Calculations on electron-impact ion-pair formation from gas-phase SiCl2(OH) giving SiCl(OH)⁺ and Cl⁻ with PBE0-D3(BJ)//ωB97X-D3(BJ) (remark: not checked against measurements) yield a thermochemical threshold energy at 0 K of 8.62 eV.
Calculations on the VBr⁻ + Br dissociation channel of electron attachment to an isolated VBr2 molecule with PBE0-D3(BJ)//ωB97X-D3(BJ) (remark: not checked against measurements; a ground state's spin is unsure) yield a thermochemical threshold energy at 0 K of 3.05 eV.